Calculated properties

Calculations on orthorhombic Ti₂N₂O (Cmc2₁) with DFT (LDA) yield a calculated smallest direct gap of 2.108 eV.
Calculations on neutral hydrogen at an interstitial site in monoclinic PtSeTe (C2/m) (36-atom cell, from the pure elements) with vdW-DF-C09 (remark: doubtful: it includes the strain energy of another functional's geometry) yield a defect formation energy of 0.43 eV.
Calculations on a 2D form of trigonal InSiTe₃ (P3̄1m) (3 layers) with rev-vdW-DF2 yield an ionization potential of 5.27 eV.
Calculations on a tetragonal Rh₂CaGeP(100) slab (I4mm) (4.0 Å film) with MS0 yield a density of states within about 0.2 eV of the Fermi level of 0.536 states/eV per atom.
Calculations on a neutral Sr vacancy (8-fold site) in Sr4Hf3TiO12 (P-1) (40-atom cell) with vdW-DF2 (remark: doubtful) yield a net spin moment of the cell of 0.167 μB and a largest spin moment on one atom of 0.019 μB.
Calculations on a rhombohedral trimagnesium dinitride(112̄0) slab (R3̄c) (8.1 Å film) with r2SCAN+D3(BJ) yield a calculated band gap of 0.75 eV. Measurements on bulk Mg3N2 (anti-bixbyite, Ia-3) find a band gap of 2.8 eV.
Calculations on orthorhombic MgBa₂P₂ (Cmc2₁) with DFT-HSE06 yield a calculated band gap of 1.58 eV.
With vdW-DF2, we obtain for monoclinic ZnAl₂GaCo₃ (C2/m) a net moment of 0.06 μB per atom.